formula	space group	case	theory	remark	result
NaLiZnO₂ (sodium lithium zinc oxide)	P3m1, no. 156	-2.4% [0001] uniaxial strain	HSE06 hybrid DFT	-	mean transverse strain 0.566 %
In₄NSb₃	R3m, no. 160	-	GGA-PBEsol	-	calculated band gap 0.00 eV
V₃Pd₂Pt intermetallic	P4/mmm, no. 123	-	TPSS	-	density of states within about 0.2 eV of the Fermi level 0.866 states/eV per atom
RbKCu₂C₄ (rubidium potassium copper carbide)	P4̄m2, no. 115	under 6 GPa	HSE06 hybrid DFT	-	calculated band gap 2.30 eV
post-perovskite zinc metagermanate	-	-	revTPSS	doubtful	calculated band gap 1.74 eV
Sc₄Pd₅In intermetallic	P4/mmm, no. 123	-	SevenNet-l3i5 (machine-learned potential)	-	bulk modulus 112 GPa
CsCl-type CoSi	Pm-3m	-1.5% biaxial strain in the (001) plane	GW (G₀W₀@PBEsol)	-	calculated band gap 0.00 eV
perovskite KNiF3	Pm-3m	-	GGA-PBEsol	-	mean electron effective mass 2.19 electron masses
Mg₄PdHg₂ intermetallic	R3̄m, no. 166	-	MACE-MPA-0 (machine-learned potential)	-	shear modulus (Hill average) 19.40 GPa; Young's modulus (Hill average) 51.17 GPa; elastic constant C11 80.35 GPa; elastic constant C12 39.03 GPa; elastic constant C13 24.43 GPa; elastic constant C33 87.50 GPa
Ga₃AlAsSb₃	R3m, no. 160	-	SevenNet-l3i5 (machine-learned potential)	without LO-TO splitting	highest zone-center phonon frequency 315 cm⁻¹
ordered Sn₀.₁Ge₀.₃Si₀.₆	I4̄m2, no. 119	-	TPSS	-	volume 22.6 Å³ per atom
Ag₂HgSiS₄	Pmn2₁, no. 31	(001) plane strained biaxially by -3%	evGW0@r2SCAN	-	calculated band gap 1.65 eV